Calculated properties

Task: estimate the r²SCAN result for a single O atom inserted into amorphous Ni60Nb40 (averaged over amorphous models, bottleneck saddle of the minimum-barrier percolation path) (remark: a learned potential made the glass).
Answer: nearest-neighbour distance of O 1.94 Å and coordination number of O 5.3